Simulation summary

Crystal  Functional  Remark  Result
a single Ir adatom on Cu(100) under 3% of biaxial compression  r2SCAN+rVV10  -  nearest Cu neighbor distance at the minimum-energy binding site 2.39 angstrom; adatom z coordinate at its ground-state site, with the clean surface's topmost atom at z = 0 1.65 angstrom; atoms-in-molecules (AIM) charge at the lowest-energy site -0.49 e; magnitude of the adatom's Hirshfeld magnetic moment (spin only) at the lowest-energy site 0.57 μB
single Co adatom on Mo(110) covered by one pseudomorphic Cu layer  r2SCAN+rVV10  the added element's arrangement is assumed  shortest adatom–Cu bond length at the saddle point of the hop with the lowest activation energy 2.29 angstrom; vertical distance above the clean surface's outermost atom at the saddle of the minimum-barrier hop 1.48 angstrom; net atomic charge from Bader analysis at the saddle of the easiest hop 0.10 e; absolute Hirshfeld spin moment of the adatom at the saddle point of the easiest hop 2.17 μB
a single Mo adatom on two layers of pseudomorphic Cu on Ir(111)  r2SCAN+rVV10  functionals disagree on its spin; the added element's arrangement is assumed  shortest adatom–Cu bond length at the saddle point of the hop with the lowest activation energy 2.52 angstrom; vertical distance above the clean surface's outermost atom at the saddle of the minimum-barrier hop 1.92 angstrom; net atomic charge from Bader analysis at the saddle of the easiest hop 0.33 e; absolute Hirshfeld spin moment of the adatom at the saddle point of the easiest hop 4.17 μB
single Mo atom adsorbed on a pseudomorphic Cu bilayer on Rh(111)  DFT (PBEsol)  the adatom is metastable, as it's lower once it enters or rearranges the surface; functionals disagree on its spin; the added element's arrangement is assumed  nearest Cu neighbor distance at the minimum-energy binding site 2.36 angstrom; adatom z coordinate at its ground-state site, with the clean surface's topmost atom at z = 0 1.10 angstrom; atoms-in-molecules (AIM) charge at the lowest-energy site 0.43 e; magnitude of the adatom's Hirshfeld magnetic moment (spin only) at the lowest-energy site 2.33 μB
single cobalt adatom on two pseudomorphic layers of Cu on Co(0001)  RPBE  the added element's arrangement is assumed  nearest Cu neighbor distance at the minimum-energy binding site 2.41 angstrom; adatom z coordinate at its ground-state site, with the clean surface's topmost atom at z = 0 1.88 angstrom; atoms-in-molecules (AIM) charge at the lowest-energy site 0.19 e; magnitude of the adatom's Hirshfeld magnetic moment (spin only) at the lowest-energy site 2.04 μB; ΔE(hcp − fcc) 0.005 eV